First-principles data

formula  space group  case  method  theoretical minimum direct band gap [eV]
In2AlGaO6  R3, no. 146  under biaxial strain of -1% in the (0001) plane  PBEsol  2.237